{"formula": "Ag3LiCl4", "sg": "No. 215", "xc": "PBE", "density [g/cm^3]": 3.791, "average nearest-neighbor distance [Å]": 2.486, "lattice parameter a [Å]": 5.915, "average distance from the Li site to its 4 nearest neighbors [Å]": 2.408}
{"formula": "4H-SiC", "sg": "P63mc", "case": "-0.8% biaxial strain in the (0001) plane", "xc": "EDIP (force field)", "strain energy [meV per atom]": 2.145, "average in-plane stress (σxx + σyy)/2 (tensile > 0) [GPa]": -4.175}
{"formula": "InAlSiGeO7", "sg": "No. 1", "xc": "PBE", "calculated minimum direct band gap [eV]": 2.906}
{"formula": "cinnabar HgTe", "sg": "No. 152", "case": "under 1 GPa", "xc": "PBEsol", "lattice parameter a [Å]": 4.461, "length of lattice vector c [Å]": 10.11, "density [g/cm^3]": 9.382, "average nearest-neighbor distance [Å]": 2.740, "shortest Hg nearest-neighbour distance [Å]": 2.740, "longest center-to-vertex distance in the Hg coordination polyhedron [Å]": 3.056, "measured": "HgTe (F-43m) at ambient pressure: density = 8.17 g/cm³"}